Sr2AgP2O8 [C2/m, no. 12] was studied in DFT-r2SCAN, where its upper limit of the phonon spectrum equals 1147 cm-1, its frequency of the highest longitudinal optical (LO) mode at the Γ point equals 1130 cm-1, its ⟨ωph⟩ equals 427 cm-1, its TD derived from the average phonon frequency equals 818 K, its largest gap in the phonon spectrum equals 291 cm-1 and its phonon zero-point energy EZP equals 79.3 meV/atom.
Within r2SCAN+U, MnGdGe2O7 [Cmme, no. 67] is found to have an upper limit of the phonon spectrum of 857 cm-1, a frequency of the highest longitudinal optical (LO) mode at the Γ point of 841 cm-1, a ⟨ωph⟩ of 392 cm-1, a TD derived from the average phonon frequency of 752 K, a largest gap in the phonon spectrum of 82 cm-1 and a phonon zero-point energy EZP of 72.9 meV/atom.